GGA-PBEsol predicts that SrVSb2 in R-3m has a net magnetic moment μ of 0.36 μB per atom.

r²SCAN predicts that Sr2MnZnO2SeS in P3m1 has a net magnetic moment μ of 0.62 μB per atom.

PBEsol+U+SOC gives Pr2ZrO2 in I4/mmm (remark: doubtful: the cells may be in different spin or electronic states, so their differences needn't come from the stated change) a net magnetic moment μ of 0.87 μB per atom.

r²SCAN gives Ni5Si in C2/m a net magnetic moment μ of 0.27 μB per atom.

HISS predicts that HfZrCo4 in P-3m1 (remark: doubtful: the cell isn't fully relaxed) has a net magnetic moment μ of 0.66 μB per atom.

r²SCAN predicts that RuCo3Ni4Ge4 in P3m1 has a net magnetic moment μ of 0.30 μB per atom.

rev-vdW-DF2 predicts that TiMn2S6 in C2/m (pressure: 1 GPa) has a net magnetic moment μ of 0.60 μB per atom.

r²SCAN gives Ti3Co5Al4 in Pmm2 (+4.5% biaxial strain in the (010) plane) (remark: doubtful) a net magnetic moment μ of 0.16 μB per atom.